Simulation summary

[r2SCAN meta-GGA] Ga37Zn17Nb9Ti9 (Immm), (110) slab: γ_surf = 1.24 J/m2